r2SCAN+rVV10 gives WF6/GaN(10-10)-(OH,H) with one OH on every top Ga and one H on every top N (not dissociated, surface concentration 1.01E14 cm-2) (remark: at best metastable, as a reacted form is lower in r2SCAN+rVV10; a bond of the surface opens) a deformation energy of the substrate of 3.15 eV, an adsorbate distortion energy of 3.73 eV, an interaction energy of the strained adsorbate and surface in the distortion/interaction analysis of -8.31 eV and a ΔEc,nl on adsorption (nonlocal dispersion term) of -0.39 eV.
ωB97M-V/SMD//B3LYP-D4 predicts that rupture of the Hf-O bond in Hf(OH)3-OTi(OH)3, a doped or mixed HfO2 cluster model, by H3PO4 (aq) (3 additional explicit water molecules, 1 M etchant, pathway in which the metal first binds the incoming group) (remark: this method missed its lab check; includes the metal's uptake of water; the metal may hold too few waters; forms with a further bridge, which can be much lower, were left out) has a ΔG‡(TS1) vs. separated reactants (Hf–O formation, 25 °C) of -47.0 kJ/mol, a TS2 free energy referenced to the free reactants (H-transfer step, T = 25 °C) of -67.4 kJ/mol, a ΔG of the second intermediate vs. separated reactants (bond intact, new ligand other than H2O on the metal, 25 °C) of -97.4 kJ/mol and a free energy of the third transition state (Hf-O bond breaking) with respect to the isolated reactants at 25 °C of -39.2 kJ/mol.
DFT-r2SCAN predicts that a complex of a vacant Y site and N incorporated on the O sublattice in cubic Y2O3 (charge +4, C1 symmetry, local vibrational mode: the 6th highest of 6, mostly of atoms other than the defect's N) (remark: its lab check passed, but had no case like this) has a harmonic frequency of 711 cm-1 and a harmonic vibrational frequency with the defect's ¹⁴N replaced by ¹⁵N of 709 cm-1.
DFT-r2SCAN gives WC (P-6m2) (isostructural with WC, tensile axis [2-1-10], superposed isotropic tensile stress held at 2 GPa, remaining stresses relaxed, stress and strain with respect to the hydrostatically expanded crystal) a strain enthalpy at 1% tensile strain of 2.0 meV per atom, a strain enthalpy at 2.5% tensile strain of 12.1 meV per atom, a strain enthalpy at 5% tensile strain of 45.7 meV per atom, a strain enthalpy at 7.5% tensile strain of 96.8 meV per atom, a strain enthalpy at 10% tensile strain of 162.9 meV per atom and a strain enthalpy at 12.5% tensile strain of 240.4 meV per atom.